First-principles data

monoclinic hafnium dioxide (P2₁/c, monoclinic), complex formed by a substitutional carbon impurity at the oxygen site and a substitutional titanium impurity at the hafnium site, charge +1, spin 1/2, on the O site with 3 Hf at a mean 2.08 Å, about C1 symmetry, nucleus: O with 2 Hf at 2.01 to 2.02 Å and 1 Ti at 2.23 Å, 2.59 Å from the atom with the most spin by HSE06 (remark: this charge is never the stable one; the sign means little, as η is near 1) → nuclear quadrupole coupling constant of ¹⁷O 0.72 MHz, nuclear quadrupole coupling asymmetry η 0.96
monoclinic zirconium oxide, substitutional platinum impurity at the zirconium site, charge +2, spin 1, about C1 symmetry, nucleus: O with 1 Pt at 1.98 Å and 3 Zr at 2.24 to 2.45 Å, 2.94 Å from the atom with the most spin by r²SCAN on HSE06 geometries (remark: a lower, rearranged state exists) → nuclear quadrupole coupling constant of ¹⁷O -6.03 MHz, Voronoi spin population of the atom 0.140 electrons
tetragonal hafnium orthosilicate (I4₁/amd, tetragonal), complex formed by a substitutional aluminum impurity at the silicon site and a substitutional nitrogen impurity at the oxygen site, charge +1, spin 1/2, about C1 symmetry, nucleus: O with 1 Si at 1.63 Å and 2 Hf at 2.16 to 2.29 Å, 2.65 Å from the atom with the most spin by r²SCAN on HSE06 geometries (remark: this charge is never the stable one) → nuclear quadrupole coupling constant of ¹⁷O 2.98 MHz, Voronoi spin population of the atom 0.016 electrons
alpha-aluminium oxide, substitutional rhodium impurity at the aluminum site, charge -3, spin 1/2, about C1 symmetry, nucleus: O with 3 Al at 1.78 to 1.88 Å, 2.56 Å from the atom with the most spin by r²SCAN on HSE06 geometries (remark: this charge is never the stable one) → nuclear quadrupole coupling constant of ¹⁷O 2.81 MHz, Voronoi spin population of the atom 0.025 electrons
ordered Hf₀.₅Zr₀.₅O₂ (Pc, monoclinic), complex formed by a substitutional silicon impurity at the hafnium site and a substitutional tungsten impurity at the hafnium site, polar orthorhombic phase, Hf and Zr in alternate (001) planes, charge -1, spin 3/2, about C1 symmetry, nucleus: O with 1 Zr at 2.09 Å, 1 W at 2.13 Å and 1 Hf at 2.14 Å, 2.13 Å from the atom with the most spin by HSE06 (remark: the sign means little, as η is near 1) → nuclear quadrupole coupling constant of ¹⁷O -2.06 MHz, nuclear quadrupole coupling asymmetry η 0.93